Within r²SCAN, substitutional gallium (Ga_Hf) near the interface in an amorphous HfO2-on-In3GaZn2O8 stack, both layers amorphous (1.9 Å from interface 1 in a-HfO2, coordinated by 8 O) (remark: one site in one model; shallow levels aren't counted; includes a wider rearrangement of the stack) is found to have a stable charge state at the a-In3GaZn2O8 VBM of 1 e and a most stable charge state when EF lies at the CBM of a-In3GaZn2O8 of -1 e.